First-principles data

Task: estimate the r²SCAN result for K₄AsP₃H₄ in No. 1 (remark: doubtful: it includes the strain energy of another functional's geometry).
Answer: energy of mixing from KPH and KAsH in the P1 structure 3.495 meV/atom